Computed values

## Ta at the Σ17 (530)[001] STGB in bcc Mo, solute on the Mo site 2.6 Å away from the interface plane, boundary area of 0.87 nm² per solute atom
DFT (r2SCAN) results
remark: this method missed its lab check
solute segregation energy, referenced to a substitutional site in bulk Mo (negative values favour segregation): 0.21 eV